According to r2SCAN on HSE06 geometries, a vacancy of Si next to interstitial O in diamond cubic Si [Fd-3m] (charge -1, spin 1/2, about C2v symmetry, nucleus: Si with 3 Si at 2.33 to 2.38 Å, with the most spin, mean of 2 alike) (remark: the isotropic part lacks core polarization) has a ²⁹Si isotropic hf coupling (A_xx + A_yy + A_zz)/3 of -394 MHz and an A_dip(²⁹Si) (A∥ = A_iso + 2A_dip) of -26.5 MHz. At the hybrid DFT (HSE06) level, the complex formed by substitutional Sn on the Si site and an O vacancy in alpha-quartz SiO₂ (charge +1, spin 1/2, about C1 symmetry, nucleus: Si with 4 O at 1.60 to 1.62 Å, 3.31 Å from the atom with the most spin) (remark: this charge is never the stable one; the isotropic part lacks core polarization) shows a ²⁹Si isotropic hf coupling (A_xx + A_yy + A_zz)/3 of -22.9 MHz and an A_dip(²⁹Si) (A∥ = A_iso + 2A_dip) of -2.06 MHz. At the PBEsol on HSE06 geometries level, B on Si's site next to interstitial H in beta-Si3N4 [P63/m] (charge -1, spin 1/2, about C1 symmetry, nucleus: Si with 4 N at 1.73 to 1.76 Å, 2.57 Å from the atom with the most spin) (remark: this charge is never the stable one; the isotropic part lacks core polarization) shows a ²⁹Si isotropic hf coupling (A_xx + A_yy + A_zz)/3 of -3.37 MHz and an A_dip(²⁹Si) (A∥ = A_iso + 2A_dip) of -0.48 MHz. At the hybrid DFT (HSE06) level, substitutional Mg on the Si site in 4H-SiC (4H polytype, charge +1, spin 3/2, on the quasi-cubic site of Si, about C3v symmetry, nucleus: Si with 4 C at 1.86 to 1.88 Å, 1.86 Å from the atom with the most spin, mean of 6 alike) (remark: the isotropic part lacks core polarization) shows a ²⁹Si isotropic hf coupling (A_xx + A_yy + A_zz)/3 of 9.67 MHz and an A_dip(²⁹Si) (A∥ = A_iso + 2A_dip) of -0.39 MHz. According to hybrid DFT (HSE06), a Si vacancy in zinc-blende Si₀.₅Ge₀.₅ [F4̄3m, No. 216] (an ordered alloy, charge -1, spin 3/2, about Td symmetry, nucleus: Si with 4 Ge at 2.40 to 2.41 Å, 6.17 Å from the atom with the most spin, mean of 12 alike) (remark: the isotropic part lacks core polarization) has a ²⁹Si isotropic hf coupling (A_xx + A_yy + A_zz)/3 of -3.44 MHz and an A_dip(²⁹Si) (A∥ = A_iso + 2A_dip) of -0.73 MHz.